DFT results

Cu2CdSiS2Te2 (C2); BEEF-vdW; volume 24.4 Å³/atom
Ca1 Cd1 Mg2 O4 (Cmmm, orthorhombic), +3% (001) biaxial strain; GGA-PBEsol; volume 12.1 Å³/atom
Al1 Sc3 (Pm-3m, cubic); GGA-PBEsol; volume 20.9 Å³/atom
Cd1 Mg1 Te3 Zn1 (Imm2, orthorhombic); r2SCAN+SOC; volume 32.5 Å³/atom
F2 I2 Pd1 Rb2 (Pmm2, orthorhombic); PET-MAD-S 1.6 (machine-learned potential); volume 30.8 Å³/atom
As1 Ga1 Na1 (C2/m, monoclinic), -3% (001) biaxial strain; LDA; volume 21.6 Å³/atom
La2Rh4NiPdB2 (I4/mmm); HSE; volume 15.1 Å³/atom
F5 Hf1 In1 (Imm2, orthorhombic); r2SCAN+SOC; volume 21.3 Å³/atom